First-principles data

Formula	Functional	Thermal depth of the first trapped electron [eV]	Optical depth of the first trapped electron [eV]	E_bind [eV]
polar HfO2 with an O3c vacancy next to Si (Δμ(O) = −4.5 eV)	VASP (PBEsol, Makov-Payne)	1.32	2.65	1.06